| formula | case | functional | remark | energy relative to AbC AccA stacking [meV per unit cell] | interlayer spacing d (between the facing atomic planes) [Å] | dipole potential step (upper vacuum relative to lower vacuum) [mV] |
|---|---|---|---|---|---|---|
| antiparallel bilayer of GaSe-type AlSe on HfSe2 with its upper layer shifted 1/6 of the cell's long diagonal from AbC CbbC stacking | stacking letters from the bottom up, uppercase anions and lowercase cations, common strained lattice, AbC AccA at a shift of 1/3 | r²SCAN+rVV10 | not checked against measurements | 43.53 | 3.578 | 103.5 |